First-principles data

Within r2SCAN, a neutral native palladium interstitial (Pd_i) in Ba6Pt2PdAu (space group R3, no. 146) (30-atom supercell) is found to have a near-Fermi-level density of states (DOS, window half-width ≈ 0.4 eV) of 0.555 states/eV per atom.

Within LDA, a neutral Rh vacancy in ScRh3B4 (space group P63/m) (32-atom cell) is found to have a near-Fermi-level density of states (DOS, window half-width ≈ 0.4 eV) of 0.251 states/eV per atom.

Within r2SCAN, neutral antimony on the scandium site (SbSc) (site 2 of 2) in Sc4C2SbTe (space group P-6m2, no. 187) (32-atom supercell) is found to have a near-Fermi-level density of states (DOS, window half-width ≈ 0.4 eV) of 0.332 states/eV per atom.

Within PBEsol, a neutral hydrogen interstitial defect (H_i) in LaPdGa (space group P-6m2, no. 187) (36-atom supercell) is found to have a near-Fermi-level density of states (DOS, window half-width ≈ 0.4 eV) of 0.745 states/eV per atom.

Cu10Sn5Te13I2 (space group P1, no. 1) (two widely spaced dopants) was studied in r2SCAN (remark: doubtful: the average over energy may be far from the value at the Fermi level itself, and can even change the other way), where its near-Fermi-level density of states (DOS, window half-width ≈ 0.4 eV) equals 0.307 states/eV per atom.

Within PBEsol, a boron-on-carbon substitution (BC) (site 1 of 3) in Ti4MoC5 (space group R-3m, no. 166) (1 of 20 replaced) is found to have a near-Fermi-level density of states (DOS, window half-width ≈ 0.4 eV) of 0.275 states/eV per atom.

Within PBEsol, a neutral Al-on-Nb antisite in Nb2NiAl3 (space group P63/mmc) (36-atom cell) is found to have a near-Fermi-level density of states (DOS, window half-width ≈ 0.4 eV) of 0.522 states/eV per atom.

Within optB88-vdW, a tin-on-magnesium substitution (SnMg) in BaMg2Ge2 (space group I4/mmm, no. 139) (1 of 10 replaced) is found to have a near-Fermi-level density of states (DOS, window half-width ≈ 0.4 eV) of 0.400 states/eV per atom.

A neutral Rh vacancy in MgMoRh2 (space group P4/mmm) (32-atom cell) was studied in HISS, where its near-Fermi-level density of states (DOS, window half-width ≈ 0.4 eV) equals 0.504 states/eV per atom.

Within HSE03, a neutral hydrogen interstitial defect (H_i) in Hf3VC2As2 (space group P3m1, no. 156) (32-atom supercell) is found to have a near-Fermi-level density of states (DOS, window half-width ≈ 0.4 eV) of 0.326 states/eV per atom.

Within r2SCAN+SOC, Ag2CuSn (space group P4/mmm, no. 123) is found to have a near-Fermi-level density of states (DOS, window half-width ≈ 0.4 eV) of 0.295 states/eV per atom.

Within r2SCAN-L, a neutral phosphorus vacancy defect (VP) in BaPdP (space group P2_13, no. 198) (24-atom supercell) is found to have a near-Fermi-level density of states (DOS, window half-width ≈ 0.4 eV) of 0.463 states/eV per atom.

Within PBEsol, a neutral yttrium vacancy defect (VY) in YPt6B2 (space group P6/mmm, no. 191) (54-atom supercell) is found to have a near-Fermi-level density of states (DOS, window half-width ≈ 0.4 eV) of 0.310 states/eV per atom.

Ta5Si3 (space group Fmmm) was studied in HISS, where its near-Fermi-level density of states (DOS, window half-width ≈ 0.4 eV) equals 0.270 states/eV per atom.

Within r2SCAN+SOC, ScPd5In2 (space group I4/mmm, no. 139) is found to have a near-Fermi-level density of states (DOS, window half-width ≈ 0.4 eV) of 0.310 states/eV per atom.

BaAu2AgGa (space group I-4m2, no. 119) was studied in MS0, where its near-Fermi-level density of states (DOS, window half-width ≈ 0.4 eV) equals 0.410 states/eV per atom.